Al2YLaO6 (R32) / DFT-PBE / volume: 10.8 Å³/atom